DFT results

LDA predicts that Mg2TeCl2 in #166 has a formation energy of -1.44 eV/atom.
r²SCAN+rVV10 predicts that Si at the Al position in AlFeLa2O6 in #12 (1 in 4) (remark: not the ground state) has a total spin moment per cell of 19 μB and a maximum site-projected spin moment of 3.986 μB.
HISS predicts that Mn6Co5Ni in Immm has a total magnetic moment per atom of 2.55 μB/atom.
r²SCAN+D3(BJ)+SOC predicts that the (001) surface plane of Rb4CsI5 in #71 (13.0 Å film) (remark: doubtful: it includes the strain energy of another functional's geometry) has a γ_surf of 0.23 J m-2.
r2SCAN gives Al at the Zn position in ZnBa2NAs in #11 (1 in 8) a calculated largest gap near EF of 0.838 eV and a calculated gap between the highest occupied and lowest unoccupied levels of 0.000 eV.
HSE06 predicts that Sn at the Ir position in Ir3Ca5O12 in #189 (1 in 6) has an energy of substitution of -2.72 eV.
r2SCAN predicts that PdPt in #187 has a mean density of states in a window of roughly ±0.2 eV centred on EF of 1.850 states/eV per atom and an average Fermi velocity of 3.041 10⁵ m/s.
PBEsol gives Ni at the Ta position in wolframite TaInO4 (1 in 4) a calculated largest gap near EF of 2.025 eV and a calculated gap between the highest occupied and lowest unoccupied levels of 0.000 eV.
PBEsol predicts that Sn at the Sb position (6-fold site) in a sheet of Bi2Sb2S3Se3 (1 in 12) (remark: doubtful) has a conduction band minimum below the vacuum level of 4.80 eV.
PBEsol+DMFT predicts that vanadium at the Fe position (next to 2 Fe and 6 Si) in Fe2Si in #164 (1 in 24) has a largest paramagnetic-state d-shell local moment at long times of 2.269 μB and a largest instantaneous d-shell magnetic moment of 2.549 μB.
r²SCAN+rVV10 predicts that Sn5Pb3Se8 in Cm (remark: doubtful: it includes the strain energy of another functional's geometry) has an alloy formation enthalpy from the Pnma parent compounds SnSe and PbSe of 8.305 meV per atom.
LDA predicts that the (010) surface plane of PdCs2S2 in #71 (14.7 Å film) has a conduction band minimum below the vacuum level of 3.04 eV.
SCAN+rVV10 predicts that W substituting for Ta (site 2 of 2) in ZrTa4C5 in I4/mmm (1 in 20) has a mean density of states in a window of roughly ±0.4 eV centred on EF of 0.286 states/eV per atom.
r2SCAN gives Fe at the Al position (next to 6 Al and 6 Co) in Al5Co2 in #194 (1 in 20) a lattice parameter a of 7.592 Å, a lattice parameter c of 7.525 Å, an average distance from the dopant site to its 12 nearest neighbors of 2.528 Å and a volumetric strain based on volume per atom of -0.474 %.
MS-PBEl predicts that neutral antisite Mg on the Rh sublattice in NiRhMg4 in #123 (24-atom cell, from the pure elements) (remark: doubtful: it includes the strain energy of another functional's geometry) has a defect formation energy of 1.57 eV.
r2SCAN gives ZrRb2BrCl5 in #107 a calculated E_gap of 3.61 eV.
HSE06 gives neutral antisite Pd on the Hf sublattice in In3Pd4Hf in #139 (32-atom cell, from the pure elements) (remark: doubtful: it includes the strain energy of another functional's geometry) a defect formation energy of 0.92 eV.
PBEsol gives In at the Ga position in Ga2CuAsS2 in #119 (1 in 10) a median of the energy distribution of optical transitions of 3.706 eV.
PBEsol gives FeRu4Hf3 in #123 a lattice parameter a of 3.172 Å and a lattice parameter c of 12.42 Å.
r2SCAN gives PdFeNb2 in #123 a mean atomic volume of 15.0 Å³/atom.
LDA gives As at the Se position in a sheet of Bi2S2Se (1 in 7) a WF of 6.29 eV.
r2SCAN predicts that the (100) surface plane of Fe2YGeP in #107 (5.8 Å film) has a calculated E_gap of 0.00 eV.
SevenNet-l3i5 (machine-learned potential) predicts that the (110) surface plane of RhMg2 in #139 (6.7 Å film) has a γ_surf of 0.86 J m-2.
MS1 gives the (010) surface of IrTe5 in C2/m (8.1 Å film) a calculated E_gap of 0.00 eV.
r2SCAN gives the (100) surface plane of GaAuCa in #44 (6.7 Å film) a mean density of states in a window of roughly ±0.2 eV centred on EF of 0.670 states/eV per atom.
PBEsol predicts that Ti at the Nb position in W5NbTa2 in #115 (1 in 4) has an energy of substitution of 0.04 eV.
mBEEF predicts that As at the P position in TiSrP2O8 in #15 (1 in 8) (remark: doubtful: it includes the strain energy of another functional's geometry) has an energy of substitution of 4.32 eV.
r2SCAN predicts that a neutral O interstitial in Zn6S2SeTe3 in #8 (36-atom cell) has a calculated largest gap near EF of 1.360 eV and a calculated gap between the highest occupied and lowest unoccupied levels of 1.360 eV.
r2SCAN gives Ta6Zn7 in R-3m a calculated E_gap of 0.00 eV.
BEEF-vdW gives the (110) surface of Nb2WMo in P4/mmm (4.5 Å film) (remark: doubtful) a mean density of states in a window of roughly ±0.2 eV centred on EF of 1.548 states/eV per atom.
PBEsol predicts that the (110) surface plane of ReMoS2Te2 in #44 (5.0 Å film) has a mean density of states in a window of roughly ±0.2 eV centred on EF of 0.459 states/eV per atom.
PBEsol+DMFT predicts that the (010) surface plane of MnAgBr3 in #12 (12.2 Å film) has a largest paramagnetic-state d-shell local moment at long times of 4.880 μB and a largest instantaneous d-shell magnetic moment of 4.891 μB.